DFT results

Within RPBE//rev-vdW-DF2, the surface ring cyclo[C(CH3)(SiH3)CHCHCHCH] on Si-terminated PtSi(011) (in the setting with b < a < c) (remark: the same calculation in rev-vdW-DF2 missed its lab check) is found to have a ΔE_ads (negative for stable adsorption) of -0.44 eV and a formation energy taking CH4(g), SiH4(g) and H2(g) as reference states of 7.07 eV.

Within r2SCAN+rVV10, AlMe3 adsorbed on GaN(10-10), with one OH on each top Ga and one H on each top N (intact molecule, surface coverage 1.01 nm^-2) (remark: not checked against measurements; counts from the monomer, though the vapour can be largely dimers) is found to have a binding energy to the surface (negative if bound) of -1.55 eV.

Within r2SCAN+rVV10, benzotriazole adsorbed on amorphous HfO2 with 6.7 OH per nm² (coverage 0.84 per nm², intact) (remark: not checked against measurements; one small patch, and a learned potential made the glass) is found to have a binding energy to the surface (negative if bound) of -1.59 eV.

Within rev-vdW-DF2, Ru(cymene)(chd) adsorbed on Ru(10-15) (chd: 1,3-cyclohexadiene, cymene: p-cymene) (remark: this method missed its lab check) is found to have a ΔE_ads (negative for stable adsorption) of -5.67 eV and a ΔE_f (vs. Ru(s), CH4(g), H2(g)) of 10.21 eV.

Within RPBE//rev-vdW-DF2, Co(CO)4 on the mixed cobalt/silicon-terminated CoSi2 (110) surface (remark: the same calculation in rev-vdW-DF2 missed its lab check; a pose with a barely broken bond is lower; some starts fell apart, so it may be short-lived) is found to have a ΔE_ads (negative for stable adsorption) of -0.40 eV and an E_f (vs. Co(s), CH4(g), H2O(g), H2(g)) of 8.28 eV.

surface-bound SiBr2 on silicon-terminated tetragonal WSi2(112) was studied in RPBE//rev-vdW-DF2 (remark: the same calculation in rev-vdW-DF2 missed its lab check), where its ΔE_ads (negative for stable adsorption) equals -1.47 eV and its formation energy taking HBr(g), SiH4(g) and H2(g) as reference states equals -1.60 eV.

Within rev-vdW-DF2, 1,2,4-triazole adsorbed on bare θ-TaN(0001), ending in Ta (coverage 1.12 per nm², intact) (remark: the same calculation in r2SCAN+rVV10 missed its lab check; the surface is metastable, as it has a lower form) is found to have a binding energy to the surface (negative if bound) of -2.96 eV.

SiMe2(NMe2)2 adsorbed on TiN(111), with a full layer of NH in the places of the next N (intact molecule, surface coverage 1.08 nm^-2) was studied in rev-vdW-DF2 (remark: not checked against measurements; an idealized termination), where its binding energy to the surface (negative if bound) equals -0.55 eV.

Within optB88-vdW//rev-vdW-DF2, SiCl3I on Ni-terminated δ-Ni2Si(100), axes b < a < c (remark: the same calculation in rev-vdW-DF2 missed its lab check) is found to have a ΔE_ads (negative for stable adsorption) of -1.35 eV and a formation energy referenced to gas-phase HCl, SiH4, HI and H2 of -4.45 eV.

adsorbed C2H4 on bare Ir(111) (intact molecule, surface coverage 0.98 nm^-2) was studied in r2SCAN+rVV10 (remark: this method missed its lab check), where its binding energy to the surface (negative if bound) equals -1.45 eV.

atomic N adsorbed on Si0.5Ge0.5(100)-(2×1), with one Cl on each dimer atom (coverage 0.82 per nm²) was studied in RPBE-D3//r2SCAN+rVV10 (remark: not checked against measurements; one random arrangement of the alloy; a bond of the surface opens), where its binding energy to the surface (negative if bound) equals -4.54 eV and its energy of adsorption from half an isolated N2 molecule equals 0.52 eV.

H2S on clean anatase TiO2(001) (intact molecule, surface coverage 0.78 nm^-2) was studied in r2SCAN+rVV10 (remark: not checked against measurements; the real surface's reconstruction is left out; at best metastable, as a reacted form is lower in r2SCAN+rVV10; a bond of the surface opens), where its binding energy to the surface (negative if bound) equals -0.85 eV.

C2H6 adsorbed on α-quartz SiO2(0001) with 9.7 geminal silanols per nm² (coverage 0.70 per nm², intact) was studied in r2SCAN+rVV10 (remark: this method missed its lab check), where its binding energy to the surface (negative if bound) equals -0.23 eV.

Within r2SCAN+rVV10, Zr(NMe2)4 adsorbed on bare RuAl(110) (intact molecule, surface coverage 1.00 nm^-2) (remark: this method missed its lab check) is found to have a binding energy to the surface (negative if bound) of -3.46 eV.

NH3 adsorbate on hexagonal La2O3(0001) bearing 10.0 OH per nm² from hydroxylation (intact molecule, surface coverage 0.83 nm^-2) was studied in rev-vdW-DF2//r2SCAN+rVV10 (remark: not checked against measurements; one of several forms of this termination; the surface is metastable, as it has a lower form; a bond of the surface opens), where its binding energy to the surface (negative if bound) equals -0.59 eV.

Within rev-vdW-DF2//r2SCAN+rVV10, TaF5 adsorbed on amorphous Al2O3 with 7.2 OH per nm² (coverage 0.90 per nm², intact) (remark: not checked against measurements; one small patch, and a learned potential made the glass; counts from the monomer, though the vapour can be largely dimers; the surface is metastable, as it has a lower form; a bond of the surface opens) is found to have a binding energy to the surface (negative if bound) of -1.99 eV.

Within r2SCAN+rVV10, NbCl5 on freestanding 1L-MoS2 (intact molecule, surface coverage 0.72 nm^-2) (remark: not checked against measurements) is found to have a binding energy to the surface (negative if bound) of -0.46 eV.

CH3CH(CH3)CH3 on the mixed aluminum/nickel-terminated NiAl (110) surface was studied in r2SCAN+rVV10//rev-vdW-DF2 (remark: the same calculation in rev-vdW-DF2 missed its lab check), where its ΔE_ads (negative for stable adsorption) equals -0.39 eV and its E_form using CH4 gas and H2 gas as references equals 1.76 eV.

surface-bound CO2 on silicon-terminated tetragonal MoSi2(112) was studied in r2SCAN+rVV10//rev-vdW-DF2 (remark: the same calculation in rev-vdW-DF2 missed its lab check), where its ΔE_ads (negative for stable adsorption) equals -0.92 eV and its formation energy taking H2O(g), CH4(g) and H2(g) as reference states equals 1.40 eV.

acetylacetone (enol) adsorbed on β-Si3N4(0001) with 6.0 OH and 6.0 NH per nm² (coverage 0.67 per nm², intact) was studied in RPA@PBEsol//r2SCAN+rVV10 (remark: not checked against measurements; the surface is metastable, as it has a lower form), where its binding energy to the surface (negative if bound) equals -0.62 eV.

Within HSE06-D3//r2SCAN+rVV10, SiBr4 on clean Si(100)-p(2×2) with buckled dimers (intact molecule, surface coverage 0.85 nm^-2) (remark: the same calculation in r2SCAN+rVV10 missed its lab check; at best metastable, as a reacted form is lower in r2SCAN+rVV10) is found to have a binding energy to the surface (negative if bound) of -0.80 eV.

Within RPBE//rev-vdW-DF2, single-atom Cl adsorbate on the mixed Si+Ti termination of Ti5Si3(0001) (remark: the same calculation in rev-vdW-DF2 missed its lab check; its magnetic state may differ from rev-vdW-DF2's; the program warned about an electronic state) is found to have a ΔE_ads (negative for stable adsorption) of -4.45 eV and an E_form using HCl gas and H2 gas as references of -2.25 eV.

Within r2SCAN+rVV10, C2H6 adsorbed on bare monoclinic ZrO2(-111) (coverage 0.75 per nm², intact) is found to have a binding energy to the surface (negative if bound) of -0.41 eV.

hexafluoroacetylacetone (enol) adsorbed on Ge(100)-(2×1), with one H on each dimer atom (intact molecule, surface coverage 0.78 nm^-2) was studied in rev-vdW-DF2//r2SCAN+rVV10 (remark: not checked against measurements), where its binding energy to the surface (negative if bound) equals -0.30 eV.

adsorbed SiF2 on bare Cu(111) (intact molecule, surface coverage 1.14 nm^-2) was studied in rev-vdW-DF2 (remark: the same calculation in r2SCAN+rVV10 missed its lab check), where its binding energy to the surface (negative if bound) equals -1.64 eV.

Within optB88-vdW//rev-vdW-DF2, CpH adsorbed on Rh(111) precovered with 7.9 CO per nm² (slab area 1.01 × 10⁻¹⁴ cm² per cell) (remark: the same calculation in rev-vdW-DF2 missed its lab check on clean surfaces) is found to have a ΔE_ads (negative for stable adsorption) of -1.83 eV and a ΔΔE_ads vs. clean surface (positive = weaker binding) of 0.35 eV.

Al(CH3CH(CH3)O)(N(CH3)2)2 adsorbed on Al-terminated Al3Ti(110) was studied in RPBE//rev-vdW-DF2 (remark: the same calculation in rev-vdW-DF2 missed its lab check), where its ΔE_ads (negative for stable adsorption) equals -1.10 eV and its E_f [Al(s)/CH4(g)/H2O(g)/NH3(g)/H2(g) references] equals 5.22 eV.

H2S on pristine cubic (bixbyite) In2O3(111) (intact molecule, surface coverage 0.56 nm^-2) was studied in RPA@PBEsol//r2SCAN+rVV10 (remark: at best metastable, as a reacted form is lower in r2SCAN+rVV10), where its binding energy to the surface (negative if bound) equals -0.51 eV.

Within r2SCAN+rVV10//rev-vdW-DF2, CH2CO on Ni(111) (remark: the same calculation in rev-vdW-DF2 missed its lab check) is found to have a ΔE_ads (negative for stable adsorption) of -1.65 eV and a formation energy taking CH4(g), H2O(g) and H2(g) as reference states of 2.64 eV.

Within rev-vdW-DF2, SiH3N(C(CH3)(NCH(CH3)2))(CH(CH3)2) on the Ni/Si-terminated NiSi(111) surface (remark: this method missed its lab check) is found to have a ΔE_ads (negative for stable adsorption) of -1.36 eV and a formation energy referenced to gas-phase CH4, NH3, SiH4 and H2 of 5.12 eV.

O2 on unpassivated GaAs(110) (intact molecule, surface coverage 0.74 nm^-2) was studied in HSE06-D3//r2SCAN+rVV10 (remark: the same calculation in r2SCAN+rVV10 missed its lab check; a bond of the surface opens), where its binding energy to the surface (negative if bound) equals -0.58 eV.

MoO2Br2 on O-precovered Mo(110) (6.2 O/nm²) (slab area 1.12 × 10⁻¹⁴ cm² per cell) was studied in optB88-vdW//rev-vdW-DF2 (remark: the same calculation in rev-vdW-DF2 missed its lab check on clean surfaces; the layer rearranges into a higher form than its reference, and a lower one may exist; it may split as it lands), where its ΔE_ads (negative for stable adsorption) equals -4.07 eV and its ΔΔE_ads vs. clean surface (positive = weaker binding) equals 1.30 eV.